DFT results

Task: estimate the HSE06 result for F on O's site next to a vacancy of O in alpha-quartz SiO2 [P3221] (remark: F_O–v_O(+3) may not be converged).
Answer: metastable transition level ε(+2/+3) measured from the VBM 2.77 eV and metastable transition level ε(+2/+3) measured down from the CBM 5.01 eV

Q: What does HSE06 give for Al on Si's site next to Si on N's site in beta-Si3N4 [P63/m]?
A: The metastable transition level ε(−1/0) measured from the VBM is 3.97 eV, the metastable transition level ε(−1/0) measured down from the CBM is 1.80 eV, the metastable transition level ε(−2/−1) measured from the VBM is 3.47 eV and the metastable transition level ε(−2/−1) measured down from the CBM is 2.31 eV.

Task: estimate the HSE06 result for C on O's site next to S on O's site in β-Ga2O3 [C2/m] (remark: C_O–S_O(+6) may not be converged; the host may rearrange around C_O–S_O(+6)).
Answer: metastable transition level ε(+5/+6) measured from the VBM 1.94 eV and metastable transition level ε(+5/+6) measured down from the CBM 2.24 eV

Task: estimate the HSE06 result for a H_{i}-Ti_{Al} pair in AlN.
Answer: metastable transition level ε(+1/+2) measured from the VBM 2.62 eV, metastable transition level ε(+1/+2) measured down from the CBM 2.98 eV, metastable transition level ε(0/+1) measured from the VBM 1.94 eV and metastable transition level ε(0/+1) measured down from the CBM 3.66 eV

Q: What does r²SCAN give for a Si_{Hf}-Mg_{Hf} pair in HfZrO4 [Pc, monoclinic] (alloy with ordered site occupancy)?
A: The metastable transition level ε(−2/−1) measured from the VBM is 0.64 eV and the metastable transition level ε(−3/−2) measured from the VBM is 4.43 eV.

Task: estimate the r²SCAN result for the F_{i} defect in GaN (remark: F_i can rearrange into a lower defect).
Answer: metastable transition level ε(0/+1) measured from the VBM 0.05 eV and metastable transition level ε(−1/0) measured from the VBM 0.16 eV

Q: What does HSE06 give for Sn on Ga's site next to a vacancy of In in InGaZnO4 [P2/m] (an ordered alloy) (remark: the host may rearrange around Sn_Ga–v_In(+1); Sn_Ga–v_In(0) can rearrange into a lower defect; Sn_Ga–v_In can rearrange into a lower defect)?
A: The metastable transition level ε(0/+1) measured from the VBM is 1.27 eV and the metastable transition level ε(0/+1) measured down from the CBM is 1.71 eV.

Q: What does r²SCAN give for an O_{N}-F_{O} pair in sinoite (Si2N2O)?
A: The metastable transition level ε(+1/+2) measured from the VBM is 3.06 eV, the metastable transition level ε(0/+1) measured from the VBM is 0.69 eV, the metastable transition level ε(−1/0) measured from the VBM is 5.09 eV and the metastable transition level ε(−2/−1) measured from the VBM is 4.31 eV.